Computed values

F on O's site in amorphous In-Ga-Zn oxide (In:Ga:Zn = 2:1:2), at an O site originally bonded to Ga at 1.90 Å, In at 2.04 Å, In at 2.11 Å by HISS (remark: a learned potential made the glass; not checked against measurements; one site in one model) => Ec − ε(+/-) -0.46 eV
interstitial O2 in a-InGaZnO with In:Ga:Zn = 1:4:1, void-adjacent site where it sits as triplet O2 in charge state 0, neither O bonded to a metal by DD-PBE0 (remark: a learned potential made the glass; not checked against measurements, and a related check on crystals missed; one site in one model) => Ec − ε(0/2-) 0.80 eV, Ec − ε(0/-) 0.60 eV, Ec − ε(-/2-) 1.00 eV